Relaxed structures from a DFT study of these cases:
- an O vacancy with added N near the interface of amorphous ZrO2 on amorphous SiO2
- an O vacancy near the interface of amorphous ZrO2 on amorphous SiO2

They can include metastable forms and reference structures, such as a clean host or a free molecule. Learned potentials proposed many of the starting structures, and made any amorphous part.

A periodic cell (NO149Si35Zr40, charge +4, net moment 1 μB), relaxed in r2SCAN:
225
Lattice="11 0 0 0 11 0 0 0 24.5741" pbc="T T T"
Zr 3.21 10.746 0.146
Si 8.004 2.315 0.185
O 7.056 3.68 0.281
O 0.604 8.631 0.307
O 1.216 3.242 0.485
Zr 4.332 7.586 0.767
O 7.037 1.188 0.924
O 9.351 2.739 1.01
Zr 10.701 4.68 1.006
O 8.84 5.774 1.115
O 6.246 8.037 1.216
Zr 10.747 10.264 1.154
O 1.552 0.236 1.268
O 8.991 8.645 1.346
Zr 7.239 9.998 1.464
O 3.936 0.809 1.824
O 3.267 9.137 1.935
O 9.085 0.1 2.013
Zr 2.254 2.13 1.999
O 0.641 5.971 2.26
O 4.214 3.28 2.37
O 3.499 6.613 2.421
Zr 5.703 1.884 2.54
Zr 7.852 4.902 2.65
O 0.247 9.065 2.875
O 5.79 10.694 2.903
O 0.315 1.659 2.995
O 7.445 2.929 2.952
Zr 9.316 1.882 3.08
O 9.801 4.182 3.098
Zr 1.761 7.659 3.144
O 7.6 9.162 3.339
O 1.777 3.651 3.364
O 5.961 5.323 3.425
Zr 9.395 8.264 3.397
Zr 3.735 10.415 3.488
Zr 3.906 4.94 3.565
O 8.27 6.508 3.921
O 2.76 1.11 4.044
Zr 0.331 5.064 4.279
O 8.284 0.58 4.423
O 5.631 1.595 4.538
O 10.954 7.158 4.492
O 2.836 8.733 4.543
O 2.212 5.984 4.609
Zr 1.16 2.071 4.93
Zr 6.721 10.167 4.854
O 9.994 2.382 5.208
O 3.846 3.689 5.311
Zr 6.645 6.201 5.29
O 6.141 8.221 5.411
O 9.25 9.006 5.386
O 4.667 10.317 5.355
O 0.332 0.168 5.494
O 4.554 6.19 5.503
O 7.39 4.368 5.674
O 1.21 3.889 5.862
O 10.093 5.314 5.93
Zr 9.309 0.403 6.136
Zr 4.461 1.899 6.057
Zr 4.201 8.272 6.117
Zr 9.96 7.367 6.34
Zr 8.976 3.689 6.52
Zr 2.803 5.123 6.535
O 2.337 1.45 6.691
O 7.408 10.609 6.766
O 8.061 6.728 6.988
Zr 1.247 10.505 7.129
O 0.455 8.43 7.197
O 8.486 1.846 7.302
O 5.953 2.666 7.37
O 2.846 9.348 7.422
O 3.388 6.847 7.642
O 4.657 0.673 7.867
O 3.517 3.759 7.936
O 1.181 5.723 7.935
O 10.436 10.894 7.941
O 5.182 8.738 7.975
Zr 6.84 0.853 8.318
O 5.774 5.658 8.329
O 9.16 4.278 8.51
Zr 2.334 2.223 8.69
O 0.595 2.995 8.685
Zr 1.667 7.623 8.671
Zr 7.889 6.034 8.908
O 2.096 0.234 9.022
Zr 5.383 3.676 8.992
Zr 4.004 10.193 9.055
O 9.85 6.681 9.274
Zr 4.995 7.31 9.282
Zr 0.092 4.774 9.441
O 8.574 0.904 9.704
O 6.096 10.397 9.687
O 6.99 7.604 9.801
O 3.228 8.298 9.797
O 6.379 2.16 9.91
O 0.466 9.042 9.885
Zr 10.32 10.817 9.959
O 7.114 4.499 10.084
O 3.824 2.556 10.174
Zr 8.314 2.83 10.461
O 1.103 6.507 10.49
O 9.129 9.364 10.89
Zr 10.354 7.684 10.976
O 0.114 1.22 11.057
O 9.956 3.946 11.051
O 1.517 4.12 11.127
N 5.171 5.251 11.086
Zr 7.076 9.349 11.103
O 5.093 8.373 11.361
O 3.841 10.656 11.359
Zr 4.109 1.608 11.874
O 8.779 6.708 11.879
Zr 0.252 2.811 12.21
O 5.413 5.211 12.204
Si 4.122 9.296 12.279
O 7.172 10.908 12.285
O 8.23 2.322 12.367
Zr 1.754 5.714 12.394
O 2.401 2.137 12.754
O 0.34 7.136 12.841
O 5.671 1.96 12.948
O 2.754 8.745 12.972
Si 7.177 1.308 13.093
O 7.072 8.168 13.091
Si 8.207 6.998 13.344
O 3.272 6.109 13.581
O 5.043 9.744 13.564
O 0.751 4.471 13.674
O 0.224 1.854 13.987
O 2.126 10.957 14.06
Si 1.77 1.505 14.178
O 7.604 5.745 14.153
O 9.302 7.774 14.269
Si 6.094 8.747 14.32
Si 10.876 7.525 14.396
Si 2.173 9.399 14.386
O 7.548 1.063 14.636
O 0.692 8.858 14.713
O 5.321 7.412 14.786
Si 4.241 6.184 14.893
O 9.512 4.225 15.007
O 4.904 4.706 15.002
Si 0.055 4.682 15.179
O 2.604 2.219 15.319
O 7.106 9.537 15.284
O 0.228 6.296 15.363
Si 8.126 4.928 15.476
O 3.095 9.145 15.661
Si 7.761 10.965 15.797
O 7.057 3.858 16.037
Si 5.458 3.892 16.312
O 3.478 6.411 16.304
O 9.313 10.967 16.273
O 0.683 3.959 16.445
O 4.879 2.39 16.486
O 8.464 6 16.637
Si 3.354 1.916 16.73
O 3.142 0.373 17.081
O 0.353 1.392 17.147
Si 3.462 9.804 17.1
O 6.983 0.338 17.155
O 5.037 9.693 17.279
Si 9.99 0.621 17.611
Si 0.932 2.854 17.62
O 4.936 4.681 17.637
Si 4.231 6.143 17.731
O 2.534 2.772 17.829
O 5.465 7.162 17.921
Si 6.246 10.301 18.132
Si 8.822 5.835 18.211
O 2.723 9.033 18.283
O 9.11 1.749 18.398
O 10.205 6.596 18.534
O 8.825 4.282 18.589
O 7.142 9.019 18.578
O 10.218 10.459 18.715
O 3.18 6.456 18.913
O 0.193 3.256 18.995
Si 6.554 7.576 19.032
O 7.71 6.496 19.138
Si 9.599 3.045 19.246
Si 2.627 7.906 19.437
O 5.825 0.097 19.47
O 1.101 7.808 19.82
Si 10.612 7.264 19.949
Si 9.714 10.149 20.229
O 9.71 8.542 20.396
O 5.922 7.583 20.511
O 8.241 10.727 20.571
Si 6.77 0.36 20.754
O 9.306 2.897 20.833
O 3.468 8.366 20.761
O 6.872 1.946 21.027
O 10.505 6.113 21.105
O 10.735 10.893 21.261
Si 4.66 7.546 21.493
Si 8.024 2.772 21.799
O 4.089 6.079 21.854
O 6.022 10.681 22.024
O 7.502 4.231 22.27
O 1.05 7.485 22.607
Si 0.302 0.331 22.692
O 0.891 1.857 22.697
Si 10.712 6.516 22.658
O 2.496 4.059 22.856
O 5.262 8.269 22.855
O 1.598 10.282 23.024
Si 3.773 5.057 23.08
O 8.331 1.991 23.211
O 5.041 4.053 23.226
O 9.414 7.332 23.153
Si 6.024 9.666 23.243
Si 6.538 4.545 23.533
Si 1.899 2.754 23.598
Si 1.503 8.673 23.565
O 10.909 5.316 23.738
O 10.327 0.066 23.935
O 6.607 6.083 23.949
O 7.48 9.388 23.91
O 3.059 8.679 24.034
O 3.027 1.745 24.211
O 3.659 5.959 24.414
Zr 8.043 7.38 24.503
O 5.214 10.249 24.546

A periodic cell (NO149Si35Zr40, charge +2, net moment 1 μB), relaxed in r2SCAN:
225
Lattice="11 0 0 0 11 0 0 0 24.5741" pbc="T T T"
O 7 3.631 0.124
Zr 8.026 7.334 0.055
Si 7.99 2.329 0.155
Zr 3.244 10.782 0.15
O 0.667 8.696 0.428
O 1.183 3.267 0.505
Zr 4.326 7.623 0.784
O 7.044 1.207 0.922
O 9.322 2.756 1.01
Zr 10.612 4.649 1.098
O 1.587 0.282 1.24
O 6.245 8.017 1.208
Zr 10.771 10.35 1.253
O 8.729 5.798 1.377
O 9.011 8.675 1.391
Zr 7.252 10.04 1.475
O 3.97 0.869 1.807
O 3.323 9.226 1.898
O 9.041 0.11 2.037
Zr 2.251 2.149 2.011
O 0.619 5.95 2.275
O 4.201 3.362 2.395
O 3.474 6.688 2.416
Zr 5.693 1.948 2.564
O 0.234 1.571 2.947
O 7.411 3.003 2.944
O 0.239 9.139 2.94
O 5.826 10.752 2.915
Zr 9.27 1.903 3.097
Zr 7.88 5 3.082
O 9.831 4.142 3.186
Zr 1.717 7.691 3.16
O 7.554 9.132 3.337
O 1.654 3.587 3.37
Zr 9.375 8.306 3.429
Zr 3.761 10.455 3.482
Zr 3.984 5.044 3.587
O 5.967 5.475 3.584
O 2.658 1.076 3.943
Zr 0.373 5.058 4.308
O 8.373 6.634 4.253
O 8.234 0.611 4.433
O 5.491 1.659 4.54
O 10.991 7.185 4.479
O 2.821 8.757 4.503
O 2.231 5.997 4.599
Zr 1.137 2.042 4.92
Zr 6.728 10.128 4.878
O 10.004 2.362 5.224
O 3.841 3.78 5.234
O 4.707 10.239 5.303
O 7.594 4.393 5.425
O 9.259 9.107 5.397
O 0.322 0.148 5.5
O 6.188 8.171 5.478
O 4.519 6.22 5.583
Zr 6.603 6.198 5.708
O 1.237 3.868 5.856
O 10.175 5.318 6.003
Zr 9.303 0.373 6.127
Zr 4.184 8.295 6.119
Zr 4.489 2.098 6.168
Zr 9.955 7.378 6.298
Zr 9.028 3.681 6.545
Zr 2.792 5.141 6.55
O 2.341 1.443 6.648
O 7.39 10.62 6.782
O 8.153 6.762 7.088
Zr 1.233 10.499 7.14
O 0.455 8.387 7.211
O 8.498 1.843 7.28
O 6.025 2.766 7.364
O 2.853 9.396 7.361
O 3.353 6.884 7.627
O 4.695 0.715 7.826
O 3.558 3.643 7.773
O 5.151 8.742 7.946
O 10.4 10.866 7.946
O 1.225 5.657 7.974
O 5.972 5.709 8.032
Zr 6.838 0.925 8.295
O 9.085 4.25 8.539
O 0.515 2.967 8.584
Zr 2.285 2.236 8.656
Zr 1.673 7.586 8.701
O 2.095 0.254 8.986
Zr 7.91 6.034 9.021
Zr 4.042 10.201 8.997
Zr 5.345 3.798 9.084
O 9.896 6.635 9.322
Zr 4.945 7.265 9.318
Zr 0.078 4.726 9.458
O 6.124 10.421 9.644
O 8.546 0.967 9.717
O 6.953 7.589 9.835
O 3.22 8.385 9.765
O 6.29 2.19 9.936
O 0.463 9.041 9.899
Zr 10.274 10.812 9.961
O 3.763 2.566 10.106
N 4.151 5.39 10.095
O 7.015 4.561 10.157
Zr 8.209 2.872 10.509
O 1.143 6.478 10.474
O 9.12 9.33 10.876
O 1.363 4 11.03
Zr 10.413 7.662 11.005
O 0.094 1.177 11.075
O 9.858 3.939 11.061
Zr 7.069 9.358 11.06
O 3.778 5.237 11.342
O 5.095 8.411 11.327
O 3.892 10.721 11.351
Zr 4.115 1.688 11.822
O 8.801 6.662 11.847
Zr 0.151 2.793 12.212
Si 4.144 9.346 12.249
Zr 1.941 5.625 12.284
O 7.195 10.887 12.293
O 8.237 2.299 12.415
O 2.385 2.098 12.717
O 0.44 7.067 12.795
O 2.779 8.781 12.921
O 5.671 1.926 12.963
Si 7.171 1.277 13.111
O 7.098 8.142 13.069
Si 8.246 6.982 13.31
O 0.811 4.393 13.626
O 5.073 9.73 13.551
O 3.109 6.194 13.79
O 0.213 1.817 13.996
Si 1.765 1.479 14.138
O 2.099 10.926 14.084
O 7.653 5.764 14.181
O 9.386 7.755 14.185
Si 10.958 7.446 14.327
Si 6.11 8.709 14.287
Si 2.207 9.365 14.358
O 7.532 1.019 14.662
O 0.754 8.776 14.709
O 5.335 7.394 14.782
Si 4.215 6.206 14.948
O 9.543 4.188 14.977
O 4.893 4.726 15.02
Si 0.109 4.62 15.107
O 2.627 2.178 15.278
O 0.244 6.229 15.329
O 7.107 9.48 15.288
Si 8.186 4.927 15.481
O 3.155 9.122 15.626
Si 7.739 10.91 15.809
O 7.082 3.886 16.038
Si 5.478 3.89 16.295
O 9.287 10.908 16.305
O 4.915 2.375 16.43
O 0.706 3.901 16.402
O 3.551 6.445 16.407
Si 3.398 1.879 16.671
O 8.569 5.968 16.666
O 3.236 0.334 17.045
O 0.371 1.333 17.112
Si 3.466 9.749 17.087
O 6.93 0.261 17.157
O 5.013 9.55 17.406
Si 10.008 0.581 17.604
Si 0.966 2.797 17.566
O 4.95 4.611 17.661
O 2.566 2.709 17.785
Si 4.331 6.109 17.786
O 5.635 7.036 17.939
Si 8.937 5.81 18.237
O 2.625 9 18.23
Si 6.242 10.228 18.174
O 9.131 1.722 18.373
O 8.885 4.256 18.611
O 10.335 6.534 18.592
O 7.182 8.983 18.632
O 10.273 10.455 18.737
O 0.244 3.194 18.956
O 3.307 6.479 18.975
Si 6.653 7.516 19.082
Si 9.654 3 19.232
O 7.87 6.508 19.197
Si 2.683 7.919 19.437
O 5.848 0.052 19.502
O 1.201 7.721 19.943
Si 10.689 7.226 20.016
Si 9.769 10.138 20.25
O 9.801 8.532 20.404
O 5.97 7.472 20.538
O 8.28 10.683 20.567
O 3.585 8.48 20.681
Si 6.819 0.335 20.762
O 9.387 2.834 20.819
O 6.942 1.923 20.986
O 10.499 6.118 21.199
O 10.75 10.904 21.299
Si 4.68 7.586 21.485
Si 8.091 2.742 21.776
O 3.963 6.19 21.863
O 6.09 10.698 22.057
O 7.552 4.211 22.17
Si 0.303 0.344 22.742
O 0.884 1.875 22.728
O 1.005 7.494 22.727
Si 10.65 6.547 22.757
O 5.286 8.302 22.837
O 2.469 4.112 22.89
O 5.051 4.126 23.038
Si 3.761 5.107 23.064
O 1.596 10.294 23.055
O 8.388 1.973 23.191
O 9.376 7.399 23.228
Si 6.068 9.669 23.267
Si 6.559 4.546 23.412
Si 1.883 2.793 23.629
Si 1.498 8.701 23.644
O 10.776 5.332 23.833
O 6.689 6.078 23.831
O 10.336 0.068 23.986
O 3.076 8.693 24.022
O 7.502 9.374 23.956
O 3.037 1.796 24.208
O 3.738 5.952 24.437
O 5.242 10.263 24.549

A periodic cell (NO149Si35Zr40, charge +3), relaxed in r2SCAN:
225
Lattice="11 0 0 0 11 0 0 0 24.5741" pbc="T T T"
Zr 8.019 7.325 0.037
Zr 3.23 10.771 0.136
Si 8.005 2.318 0.155
O 7.001 3.613 0.161
O 0.651 8.661 0.39
O 1.187 3.263 0.507
Zr 4.33 7.608 0.767
O 7.061 1.184 0.917
O 9.339 2.747 1.006
Zr 10.627 4.658 1.077
O 6.246 8.022 1.215
Zr 10.769 10.308 1.211
O 1.579 0.262 1.254
O 8.743 5.781 1.347
O 9.01 8.658 1.382
Zr 7.259 10.021 1.464
O 3.963 0.852 1.8
O 3.299 9.188 1.904
O 9.072 0.1 2.033
Zr 2.257 2.145 2.001
O 0.633 5.952 2.275
O 4.225 3.34 2.388
O 3.496 6.657 2.417
Zr 5.712 1.926 2.524
O 7.432 2.977 2.935
O 0.254 9.112 2.919
O 5.815 10.725 2.891
O 0.279 1.612 2.967
Zr 7.886 4.973 3.033
Zr 9.3 1.895 3.083
Zr 1.74 7.677 3.143
O 9.844 4.145 3.179
O 7.578 9.148 3.342
O 1.722 3.612 3.38
Zr 9.392 8.3 3.424
Zr 3.756 10.441 3.465
Zr 3.972 5.01 3.583
O 5.97 5.444 3.573
O 2.716 1.097 3.977
O 8.351 6.624 4.212
Zr 0.383 5.059 4.306
O 8.263 0.606 4.423
O 5.571 1.622 4.514
O 10.993 7.173 4.484
O 2.835 8.749 4.511
O 2.244 5.993 4.608
Zr 1.162 2.055 4.92
Zr 6.727 10.159 4.853
O 10.022 2.364 5.226
O 3.874 3.753 5.28
O 4.693 10.276 5.312
O 7.592 4.385 5.423
O 9.289 9.091 5.397
O 0.348 0.15 5.49
O 6.178 8.199 5.455
O 4.534 6.227 5.581
Zr 6.622 6.212 5.616
O 1.255 3.872 5.871
O 10.181 5.311 6
Zr 9.325 0.371 6.116
Zr 4.502 2.007 6.092
Zr 4.19 8.303 6.107
Zr 9.967 7.373 6.304
Zr 9.028 3.678 6.53
Zr 2.812 5.142 6.554
O 2.361 1.446 6.657
O 7.412 10.603 6.759
O 8.143 6.735 7.069
Zr 1.248 10.492 7.13
O 0.468 8.39 7.211
O 8.51 1.834 7.276
O 6.021 2.722 7.309
O 2.86 9.372 7.385
O 3.397 6.862 7.673
O 4.7 0.7 7.826
O 3.562 3.72 7.867
O 10.428 10.872 7.939
O 1.238 5.679 7.991
O 5.177 8.761 7.95
O 5.95 5.695 8.095
Zr 6.861 0.884 8.28
O 9.106 4.239 8.546
Zr 2.326 2.224 8.644
O 0.568 2.976 8.648
Zr 1.683 7.608 8.707
O 2.103 0.244 8.994
Zr 5.415 3.739 9.007
Zr 7.92 6.027 9.009
Zr 4.036 10.218 9.026
O 9.9 6.642 9.322
Zr 4.983 7.299 9.264
Zr 0.099 4.743 9.472
O 8.576 0.943 9.704
O 6.122 10.418 9.664
O 6.968 7.597 9.815
O 3.243 8.377 9.771
O 6.37 2.184 9.866
O 0.476 9.043 9.9
Zr 10.3 10.822 9.959
O 3.82 2.497 10.107
O 7.026 4.553 10.155
N 4.247 5.315 10.267
Zr 8.261 2.866 10.474
O 1.152 6.5 10.507
O 9.129 9.344 10.87
Zr 10.401 7.679 11.002
O 0.093 1.199 11.088
O 9.886 3.96 11.069
O 1.386 4.056 11.101
Zr 7.077 9.356 11.081
O 3.701 4.987 11.302
O 5.099 8.385 11.338
O 3.874 10.694 11.357
Zr 4.075 1.66 11.856
O 8.799 6.69 11.862
Zr 0.154 2.796 12.24
Si 4.136 9.32 12.256
O 7.205 10.889 12.296
O 8.254 2.302 12.385
Zr 1.838 5.672 12.377
O 2.355 2.134 12.745
O 0.394 7.105 12.836
O 5.676 1.938 12.913
O 2.764 8.772 12.938
Si 7.18 1.294 13.092
O 7.087 8.152 13.078
Si 8.229 6.988 13.326
O 5.061 9.731 13.551
O 0.782 4.433 13.674
O 3.2 6.178 13.711
O 0.199 1.832 14.023
O 2.114 10.95 14.069
Si 1.751 1.498 14.17
O 7.635 5.752 14.169
O 9.343 7.765 14.233
Si 6.11 8.732 14.301
Si 10.916 7.494 14.377
Si 2.191 9.389 14.366
O 7.523 1.056 14.648
O 0.723 8.829 14.713
O 5.349 7.409 14.805
Si 4.247 6.205 14.94
O 9.533 4.213 15.011
O 4.91 4.722 15.017
Si 0.085 4.66 15.166
O 2.614 2.2 15.303
O 7.114 9.519 15.278
O 0.24 6.273 15.364
Si 8.159 4.936 15.489
O 3.129 9.133 15.634
Si 7.747 10.95 15.799
O 7.075 3.878 16.05
Si 5.473 3.89 16.309
O 9.299 10.95 16.281
O 0.704 3.938 16.442
O 3.527 6.432 16.372
O 4.901 2.381 16.451
Si 3.382 1.893 16.701
O 8.52 5.998 16.659
O 3.199 0.347 17.058
O 0.369 1.363 17.127
Si 3.465 9.768 17.09
O 6.953 0.295 17.157
O 5.027 9.603 17.345
Si 10.003 0.604 17.602
Si 0.958 2.822 17.601
O 4.941 4.635 17.658
O 2.56 2.732 17.813
Si 4.289 6.119 17.775
O 5.564 7.084 17.946
Si 8.893 5.827 18.229
O 2.663 9.007 18.247
Si 6.246 10.254 18.153
O 9.123 1.738 18.376
O 8.871 4.27 18.589
O 10.285 6.564 18.573
O 7.168 8.994 18.609
O 10.25 10.459 18.72
O 0.227 3.215 18.984
O 3.249 6.465 18.957
Si 6.615 7.54 19.072
Si 9.632 3.021 19.234
O 7.808 6.501 19.183
Si 2.659 7.914 19.441
O 5.834 0.062 19.487
O 1.16 7.754 19.907
Si 10.655 7.243 19.998
Si 9.747 10.147 20.235
O 9.763 8.541 20.401
O 5.957 7.519 20.538
O 8.264 10.704 20.557
O 3.543 8.441 20.712
Si 6.796 0.336 20.756
O 9.346 2.86 20.817
O 6.906 1.922 21.008
O 10.484 6.121 21.172
O 10.742 10.905 21.279
Si 4.67 7.569 21.492
Si 8.059 2.748 21.78
O 3.999 6.146 21.853
O 6.069 10.667 22.038
O 7.518 4.21 22.201
Si 0.293 0.338 22.722
O 0.872 1.869 22.724
Si 10.652 6.537 22.73
O 1.006 7.486 22.688
O 2.457 4.098 22.878
O 5.274 8.274 22.857
O 1.589 10.288 23.044
O 5.027 4.092 23.102
Si 3.75 5.088 23.066
O 8.385 1.974 23.189
O 9.37 7.372 23.217
Si 6.054 9.654 23.26
Si 6.536 4.527 23.453
Si 1.873 2.784 23.621
Si 1.496 8.686 23.613
O 10.796 5.327 23.813
O 6.652 6.059 23.883
O 7.493 9.363 23.947
O 10.326 0.055 23.966
O 3.068 8.69 24.017
O 3.021 1.784 24.213
O 3.696 5.957 24.424
O 5.228 10.255 24.542

A periodic cell (NO149Si35Zr40, charge +5), relaxed in r2SCAN:
225
Lattice="11 0 0 0 11 0 0 0 24.5741" pbc="T T T"
Si 8.006 2.291 0.249
Zr 3.22 10.713 0.216
O 7.068 3.674 0.346
O 0.633 8.599 0.367
O 1.222 3.22 0.534
Zr 4.328 7.51 0.854
O 7.037 1.17 0.997
Zr 10.721 4.68 1.047
O 9.339 2.723 1.093
O 8.871 5.743 1.094
Zr 10.749 10.226 1.206
O 6.235 8.016 1.269
O 1.546 0.21 1.374
O 8.98 8.623 1.402
Zr 7.22 9.959 1.504
O 3.917 0.776 1.905
O 3.248 9.08 2.026
O 9.09 0.074 2.09
Zr 2.238 2.114 2.061
O 0.609 5.973 2.341
O 4.189 3.241 2.453
O 3.468 6.543 2.494
Zr 5.681 1.851 2.605
Zr 7.818 4.87 2.58
O 0.243 9.035 2.942
O 7.419 2.925 3.035
O 5.756 10.641 2.952
O 0.29 1.673 3.109
Zr 9.289 1.863 3.135
O 9.758 4.175 3.151
Zr 1.774 7.643 3.231
O 1.782 3.669 3.411
O 5.918 5.312 3.436
O 7.586 9.162 3.411
Zr 9.387 8.266 3.463
Zr 3.691 10.379 3.551
Zr 3.831 4.872 3.664
O 8.239 6.483 3.852
O 2.763 1.121 4.147
Zr 0.26 5.072 4.324
O 8.267 0.577 4.519
O 5.611 1.547 4.581
O 10.939 7.155 4.587
O 2.174 5.965 4.686
O 2.833 8.703 4.651
Zr 6.689 10.217 4.877
Zr 1.116 2.082 5.023
Zr 6.581 6.283 5.176
O 9.845 2.398 5.342
O 4.609 10.351 5.425
O 3.75 3.658 5.474
O 6.093 8.28 5.499
O 9.241 9.007 5.453
O 0.216 0.207 5.601
O 4.529 6.213 5.606
O 1.095 3.917 5.884
O 7.178 4.509 5.894
Zr 4.266 1.688 6.038
O 9.938 5.329 5.974
Zr 9.273 0.487 6.261
Zr 4.196 8.294 6.294
Zr 10.024 7.434 6.425
Zr 8.821 3.787 6.542
Zr 2.7 5.11 6.607
O 2.252 1.41 6.692
O 7.363 10.735 6.829
O 8.035 6.925 7.03
O 0.422 8.57 7.284
Zr 1.228 10.664 7.255
O 5.715 2.629 7.373
O 2.754 9.387 7.564
O 8.523 1.966 7.702
O 4.619 0.523 7.789
O 0.995 5.906 7.761
O 3.388 6.8 7.796
O 10.37 10.93 8.059
O 3.175 3.822 8.246
O 5.094 8.737 8.172
Zr 6.633 0.856 8.319
O 0.352 3.13 8.501
O 8.86 4.419 8.553
Zr 1.668 7.691 8.673
Zr 5.15 3.672 8.914
O 5.928 5.574 8.878
Zr 7.896 6.349 8.864
O 1.966 0.419 9.192
O 9.863 6.824 9.241
Zr 3.868 10.27 9.223
Zr 10.987 4.897 9.315
Zr 2.004 2.471 9.416
Zr 4.93 7.36 9.603
O 8.328 0.351 9.785
O 6.744 2.604 9.825
Zr 8.777 2.564 9.834
O 7.039 7.913 9.785
O 5.85 10.709 9.823
O 3.163 8.383 9.939
O 0.489 9.03 9.995
Zr 10.313 10.73 10.047
O 4.066 2.385 10.148
O 1.105 6.385 10.402
O 10.64 1.604 10.669
O 9.745 4.091 10.839
O 1.381 3.815 10.907
O 3.845 5.582 10.858
Zr 7.184 9.63 11.013
Zr 10.418 7.644 11.086
O 9.236 9.365 11.212
O 5.201 8.544 11.365
O 3.823 10.703 11.443
O 5.851 5.673 11.6
N 4.848 5.036 11.653
Zr 4.832 1.54 11.831
O 8.771 6.631 11.767
O 6.799 0.243 12.209
Zr 1.956 5.491 12.174
O 8.646 2.158 12.299
Si 4.174 9.379 12.331
Zr 10.535 2.934 12.406
O 3.193 2.043 12.737
O 0.554 6.978 12.745
O 6.111 2.457 13.046
O 7.18 8.28 13.022
O 2.893 8.663 13.006
Si 7.4 1.482 13.119
Si 8.256 7.042 13.235
O 0.626 1.644 13.334
O 0.789 4.338 13.531
O 3.219 6.04 13.554
O 5.114 9.809 13.61
Si 2.147 1.475 13.844
O 9.486 7.781 14.012
O 2.346 10.905 14.025
O 7.68 5.842 14.14
Si 0.039 7.451 14.259
Si 6.159 8.753 14.278
Si 2.297 9.361 14.385
O 7.83 0.955 14.567
O 9.557 4.123 14.598
O 5.348 7.404 14.624
O 0.805 8.796 14.622
Si 4.271 6.174 14.793
O 4.991 4.731 14.866
Si 0.093 4.622 15.032
O 2.473 2.246 15.201
O 0.268 6.213 15.248
Si 8.214 4.84 15.316
O 7.17 9.479 15.298
O 3.15 9.107 15.704
Si 7.847 10.901 15.806
O 7.116 3.796 15.863
Si 5.504 3.887 16.163
O 3.524 6.389 16.208
O 4.838 2.417 16.306
O 0.503 3.869 16.356
O 9.361 10.859 16.372
O 8.794 5.703 16.541
Si 3.305 1.956 16.572
O 3.121 0.419 16.978
O 6.987 0.362 17.083
Si 3.453 9.855 17.114
O 0.362 1.343 17.169
O 5.017 9.774 17.365
O 5.048 4.702 17.501
Si 0.906 2.832 17.564
Si 4.298 6.149 17.626
Si 10.038 0.554 17.69
O 2.517 2.843 17.678
O 5.493 7.216 17.799
Si 6.276 10.366 18.137
Si 8.926 5.716 18.166
O 2.686 9.083 18.287
O 9.152 1.679 18.481
O 10.295 6.463 18.566
O 7.153 9.064 18.569
O 8.791 4.221 18.725
O 3.245 6.463 18.809
O 10.309 10.409 18.793
O 7.759 6.527 18.864
Si 6.587 7.584 18.926
O 0.211 3.259 18.956
Si 9.642 2.996 19.308
Si 2.678 7.892 19.384
O 5.938 0.179 19.482
O 1.174 7.717 19.838
Si 10.684 7.179 19.963
Si 9.779 10.071 20.289
O 5.985 7.444 20.422
O 9.768 8.457 20.401
O 8.311 10.665 20.634
O 3.561 8.335 20.686
Si 6.865 0.367 20.787
O 9.431 2.849 20.915
O 6.993 1.95 21.066
O 10.569 6.058 21.151
O 10.8 10.791 21.341
Si 4.735 7.506 21.432
Si 8.13 2.757 21.865
O 4.123 6.07 21.873
O 6.084 10.714 22.052
O 7.618 4.22 22.347
O 1.093 7.477 22.646
O 0.933 1.82 22.747
Si 10.766 6.495 22.69
Si 0.35 0.292 22.754
O 5.322 8.278 22.773
O 2.551 4.021 22.906
Si 3.829 5.03 23.087
O 1.656 10.259 23.123
O 5.111 4.036 23.207
O 9.46 7.311 23.181
Si 6.037 9.666 23.241
O 8.371 1.966 23.29
Si 6.594 4.534 23.561
Si 1.547 8.636 23.634
Si 1.929 2.729 23.651
O 10.974 5.314 23.792
O 10.366 0.043 23.996
O 6.641 6.071 23.988
O 7.479 9.373 23.956
O 3.102 8.623 24.112
O 3.035 1.716 24.304
O 3.724 5.903 24.448
Zr 8.075 7.379 24.505
O 5.215 10.242 24.549
